Simulation summary

ordered In0.4Ga0.2Al0.4N (No. 8) by WC (remark: doubtful: it includes the strain energy of another functional's geometry) => energy of mixing from Ga3Al2N5 and In3Al2N5 in the Imm2 structure 7.828 meV/atom